First-principles data

Calculations on the (100) surface of Cd2ZnTe3 in C2 (13.5 Å film) with DFT (PBEsol) yield an electron affinity of 3.91 eV. Calculations on Ni2Ge in P63/mmc with DFT-LDA yield a DOS within ~0.4 eV of E$_{F}$ of 0.540 states/eV per atom. Calculations on ZrTi$_{3}$Ge$_{2}$(100) surface in I4mm (5.6 Å slab) with hybrid DFT (HSE06) (remark: doubtful: it includes the strain energy of another functional's geometry) yield a surface energy σ of 2.16 J/m². Calculations on In incorporated on the Hg sublattice in HgAt$_{2}$ in P4$_{2}$/nmc (site fraction 1/8) with r2SCAN+D3(BJ) yield a cell length a of 4.601 Å, a c lattice constant of 12.53 Å, an avg. dopant–NN distance (4 neighbors) of 2.930 Å and a relative change in volume per atom of 1.030 %.